First-principles data

orthorhombic Pt3Zn3Sn2 [Pmm2] by PET-MAD-S 1.6 (machine-learned potential) -> incompressibility 103 GPa